Calculated properties

compound; symmetry; functional; remark; mixing enthalpy with respect to P4mm RhPdZnGa and P4mm RhPdZnIn [meV/atom]
Rh₃Pd₃Zn₃In₂Ga; #35; LDA; doubtful: it includes the strain energy of another functional's geometry; 18.96